Crystal & Symmetry & Method & K0 [GPa] \\
\hline
Fe4Pt3Ni & P4/mmm & DFT-PBEsol & 227 \\
FeCo3Ga4 & P4/mmm & DFT-PBEsol & 201 \\
YWN2 & Pnma & DFT-PBEsol & 255 \\
Sr5SSe4 & I4/mmm & PET-OMat-S (machine-learned potential) & 41 \\
Pt6Ga8Si & R-3 & PET-MAD-S 1.6 (machine-learned potential) & 143 \\
CsHSe & P21/m & MACE-MPA-0 (machine-learned potential) & 12 \\
Ba5AuAg4 & P4/mmm & DFT-PBEsol & 30 \\
Nb5V2CN6 & P3m1 & MACE-MPA-0 (machine-learned potential) & 322 \\
Al6P5As & C2 & PET-OMAD-S (machine-learned potential) & 80 \\
Nb4Cr3 & P6/mmm & PET-OMat-S (machine-learned potential) & 207 \\
Ag2TlInS4 & I-4 & BEEF-vdW & 44 \\
Cr4AuGeC2 & P-6m2 & MACE-MPA-0 (machine-learned potential) & 158 \\
Cu2HgGeS2Se2 & Fmm2 & PET-MAD-S 1.6+D3(BJ) (machine-learned potential) & 66 \\
Ti2VTa3Ge3 & Amm2 & MACE-MPA-0 (machine-learned potential) & 191 \\
Sn2Ge3Se4Te & Cm & PET-MAD-S 1.6 (machine-learned potential) & 29 \\
Mn6Fe2Co & Immm & MEAM (force field) & 151 \\